Task: estimate the DFT (PBEsol) result for CaCuPtSi₂ (calcium copper platinum silicide) [I4̄m2] (-1.2% biaxial strain parallel to (001)).
Answer: lowest optical phonon frequency at Γ (imaginary shown as negative) 107.6 cm-1